Within ωB97X-D3(BJ), the transition state of the gas-phase ligand exchange WH2Cp2 + AlI3 → WHCp2I + AlHI2 (singlet path) is found to have a W-H distance (breaking bond) of 2.42 Å, a W-H Mayer bond order (breaking bond) of 0.26, a Al-I distance (breaking bond) of 2.54 Å, a Al-I Mayer bond order (breaking bond) of 0.86, a W-I distance (forming bond) of 3.35 Å and a W-I Mayer bond order (forming bond) of 0.42.